Calculated properties

[Zn(C3H5NO2S)(H2O)2] in aqueous solution, distorted trigonal bipyramidal, singlet, ligand bound by 1 amine N, 1 carboxyl O and 1 thiol S; ligand, in any protonation state: L-cysteinate by ωB97M-V/SMD//B3LYP-D4 with no outer waters => E_HOMO -8.055 eV, lowest virtual orbital energy εL (possibly a diffuse state) 0.464 eV, continuum solvation energy -209.3 kJ/mol, dipole magnitude 17.08 D
Si-terminated IrSi(011) with one Ir atom replaced by Si at a depth of 0.8 Å, axes chosen so that b < a < c by rev-vdW-DF2 (remark: this method missed its lab check on pure metals; metastable, as the impurity lies lower away from the site) => reaction energy ΔE for host + Si(s) → Si-substituted host + Ir(s) 0.86 eV
gas-phase dissociation Mo(CO)(PMe3) → Mo(PMe3) + CO by ωB97M-V//ωB97X-D3(BJ) (remark: not checked against measurements; far from the other functionals; a ground state's spin is unsure) => bond cleavage energy at 0 K 1.40 eV
substitutional In on the Si site with added H near the SiO2/Si(001) interface, distance from interface 1 into the Si: 3.6 Å by HSE06 (remark: one site in one model; shallow levels aren't counted) => q for all EF within the Si band gap 0.00 e
Cu2As (space group P4/nmm) by r2SCAN (remark: not checked against measurements) => electron-phonon mass enhancement parameter λ 0.429, a-axis transport EPC constant 0.491, c-axis transport electron–phonon coupling constant 0.417, logarithmically averaged phonon energy ħω_log 11.3 meV
Ge(111), with one Cl on each top Ge atom, etch step (*Ge)3GeCl + H2O(g) → (*Ge)3Ge(OH) + HCl(g) (H2O replacing Cl), 1.25 nm² cell by r2SCAN+rVV10 (remark: this method missed its lab check on barriers) => activation energy from the adsorbed state 0.84 eV, relative TS energy (separated reactants = 0) 0.70 eV, backward activation energy Ea,b (adsorbed products as reference) 0.46 eV, overall energy barrier (largest increase from any state to a subsequent one, including desorption) 0.84 eV
exchange reaction WCl5(g) + SiH(CH3)3(g) → WHCl4(g) + SiCl(CH3)3(g) by ωB97M-V//ωB97X-D3(BJ) => transmission coefficient κ (Eckart tunneling, highest TS, 100 °C) 1, transmission coefficient κ (Eckart tunneling, highest TS, 200 °C) 1, transmission coefficient κ (Eckart tunneling, highest TS, 300 °C) 1, transmission coefficient κ (Eckart tunneling, highest TS, 400 °C) 1
N-decorated O vacancy near the interface of amorphous Al2O3 on amorphous InGaZn4O7, 0.4 Å from interface 2 on the amorphous Al2O3 side by r2SCAN (remark: one site in one model; not checked against measurements) => N binding energy at fixed charge state q = +1 (free-atom reference, positive = bound) 4.40 eV, N binding energy at fixed charge state q = 0 (free-atom reference, positive = bound) 5.37 eV
GaN, iridium atom occupying a gallium lattice site (Ir_{Ga}), charge state +2, free-carrier scattering neglected, defect concentration 1 × 10²⁰ cm⁻³, directionally averaged by PBEsol (partly with r2SCAN force constants) + T-matrix and Boltzmann transport (remark: the same calculation in r2SCAN missed its lab check on dopants that give free carriers; from a small supercell, whose images affect the defect strongly) => phonon thermal conductivity at room temperature with the defect's mass mismatch but unchanged force constants 106 W m⁻¹ K⁻¹
non-crystalline In–Ga–Zn oxide with [In]:[Ga]:[Zn] = 2:3:1, O atom (neighbours Ga at 1.88 Å (which has 4 O), Ga at 2.09 Å (3 O), Zn at 2.12 Å (5 O), In at 2.16 Å (4 O); 2.49 Å from the defect) at an O vacancy (charge +1; the missing O was bonded to 1 In and 2 Ga; nearest metals Ga at 1.7 Å, In at 2.1 Å, Ga at 2.3 Å, Ga at 3.2 Å and Ga at 3.7 Å) by r2SCAN (remark: not checked against measurements; a learned potential made the glass; this form is never the stable one in HSE06) => ¹⁷O isotropic hyperfine coupling constant -62.8 MHz, ¹⁷O hyperfine principal value (smallest in magnitude) -54.9 MHz, intermediate-magnitude ¹⁷O A-tensor principal component -55.0 MHz, ¹⁷O hyperfine principal value (largest in magnitude) -78.4 MHz
zinc blende AlN with Mg on 25% of the cation sites and Ti on 25% of the cation sites, stress-free, one quasi-random Al24Mg12Ti12N48 cell by PBEsol (remark: not checked against measurements) => lattice parameter a 4.505 Å
the reaction CH3Br* → CH3* + Br* on N/Ti-terminated TiN(100) by rev-vdW-DF2 (remark: this method missed its lab check) => forward barrier Ea,fwd, referenced to the adsorbed reactant 0.36 eV, apparent activation barrier, referenced to the gas-phase reactant -0.13 eV
β-Si3N4, defect pair of an oxygen atom occupying a nitrogen lattice site and silicon on the nitrogen site (O_{N}–Si_{N}), charge 0, on the N site with 3 Si at 1.73 to 1.74 Å, atom: Si with 4 Si at 2.15 to 2.75 Å, 1 N at 2.77 Å and 1 O at 2.78 Å, part of the defect by r2SCAN ΔSCF (remark: such values missed their lab check; the frozen core may make Si's shifts 10 to 20% too large) => Si 2p core-level shift relative to the perfect crystal -4.46 eV, initial-state contribution to the Si 2p core-level shift relative to the perfect crystal -3.69 eV, core-hole screening component of the silicon 2p XPS chemical shift vs. the defect-free crystal -0.77 eV
AlMe3 adsorbed on Si0.5Ge0.5(100), with OH on each dimer's Si and H on its Ge, on alternate sides of the row, coverage 0.82 per nm², reacted: split into AlC2H7O (with OH from the surface, unbound) and CH3 (on Si), 1 Al-C bond opened by r2SCAN+rVV10 (remark: not checked against measurements; one random arrangement of the alloy; counts from the monomer, though the vapour can be largely dimers; other products may be lower) => ΔE_ads, reactive, from the gas phase (exothermic < 0) -1.72 eV
gaseous RuMeF2⁺, quintet, cation of: difluoro(methyl)ruthenium by r2SCAN-D4//ωB97X-D3(BJ) (remark: a ground state's spin is unsure) => triplet–quintet electronic energy gap, E(triplet) − E(quintet) 0.28 eV
dissociation of gaseous ReS into Re and S atoms by r2SCAN-D4//ωB97X-D3(BJ) (remark: not checked against measurements; a ground state's spin is unsure) => bond cleavage energy at 0 K 4.53 eV